Simulation summary

According to r²SCAN+SOC, Sc2SnS4 (C2/m) has a hole mass (harmonic mean over directions) of 0.546 m_e.
According to PBEsol, aluminum vanadate (AlVO4) (P2/c) (remark: doubtful) has a hole mass (harmonic mean over directions) of 0.991 m_e.
At the PBEsol+SOC level, BaCd2O3 (P-3m1) (remark: doubtful) shows a hole mass (harmonic mean over directions) of 1.046 m_e.
According to PBEsol, Zn5S2SeTe2 (I-4m2) has a hole mass (harmonic mean over directions) of 0.251 m_e, a shear modulus (Hill average) of 28.02 GPa, a Young's modulus (Hill average) of 73.15 GPa, an elastic constant C11 of 109.6 GPa and an elastic constant C12 of 30.06 GPa.
According to r²SCAN+rVV10, Mg5Se4Te (R3m) has a hole mass (harmonic mean over directions) of 0.528 m_e.
According to TASK, YScCu2O2Te2 (P4mm) (remark: doubtful) has a hole mass (harmonic mean over directions) of 0.506 m_e.
According to OFR2, Ge2Sc2S2Te3 (R3m) has a hole mass (harmonic mean over directions) of 1.719 m_e.
At the r2SCAN level, RbTlSiSe3 (P1) shows a hole mass (harmonic mean over directions) of 1.353 m_e, a highest zone-centre vibration of the computed cell of 463.0 cm⁻¹ and an energy of mixing from Tl2SiSe3 and Rb2SiSe3 in the P-1 structure of -3.090 meV/atom.
At the EV93 level, SrAsPN4 (Cc) shows a hole mass (harmonic mean over directions) of 2.394 m_e.
At the r2SCAN level, potassium hexafluoroaurate (KAuF6) (R-3) shows a hole mass (harmonic mean over directions) of 3.965 m_e.
According to r2SCAN, InAlGa2O6 (Cm) has a hole mass (harmonic mean over directions) of 2.925 m_e, a highest zone-centre vibration of the computed cell of 753.3 cm⁻¹ and an energy of mixing from InAl3O6 and InGa3O6 in the Cm structure of 5.225 meV/atom.
At the WC level, GaAl3P2Sb2 (P-4m2) shows a hole mass (harmonic mean over directions) of 0.202 m_e.
According to r²SCAN+SOC, ScGa4AlP6 (P3m1) has a hole mass (harmonic mean over directions) of 0.387 m_e.
At the MS1 level, Pb2Sn2SeTe3 (R-3m) (remark: doubtful: the gap is so narrow that the bands may be inverted) shows a hole mass (harmonic mean over directions) of 0.061 m_e.
According to r2SCAN, Sr3BN3 (P4/mmm) (remark: doubtful) has a hole mass (harmonic mean over directions) of 0.612 m_e.
According to PBEsol, Na2AgScCl6 (R-3) has a hole mass (harmonic mean over directions) of 1.452 m_e, a shear modulus (Hill average) of 9.01 GPa, a Young's modulus (Hill average) of 24.70 GPa, an elastic constant C11 of 41.44 GPa, an elastic constant C12 of 25.74 GPa and an elastic constant C13 of 26.78 GPa.
At the r²SCAN-L level, Ca2SeH2 (I4/mmm) shows a hole mass (harmonic mean over directions) of 0.760 m_e.
According to r2SCAN, In2GaAlSe4 (C2) has a hole mass (harmonic mean over directions) of 0.515 m_e.
At the r2SCAN level, Li2MgZnBi2 (P-4m2) (remark: doubtful: the gap is so narrow that the bands may be inverted) shows a hole mass (harmonic mean over directions) of 0.046 m_e.
At the rVV10 level, PSe2S3F (P1) shows a hole mass (harmonic mean over directions) of 0.628 m_e, a shear modulus (Hill average) of 5.83 GPa, a Young's modulus (Hill average) of 15.58 GPa and a Poisson's ratio (Hill average) of 0.336.
According to MGGAC, Al3AsSb2 (P3m1) has a hole mass (harmonic mean over directions) of 0.289 m_e.
At the MGGAC level, In2Ga2STeSe2 (Pm) shows a hole mass (harmonic mean over directions) of 0.441 m_e.
According to r2SCAN, CsKCaH4 (I4mm) has a hole mass (harmonic mean over directions) of 1.308 m_e, a shear modulus (Hill average) of 11.38 GPa, a Young's modulus (Hill average) of 28.00 GPa, an elastic constant C11 of 40.32 GPa and an elastic constant C12 of 8.31 GPa.
According to MS2, ScSeCl (Pmmn) (remark: doubtful) has a hole mass (harmonic mean over directions) of 0.578 m_e.